Simulation summary

Crystal; Symmetry; System; Functional; Ionization energy [eV]
VP2O7; Fdd2; (100) surface plane, O termination above P, from the bulk band edges; HSE06 hybrid DFT; 9.3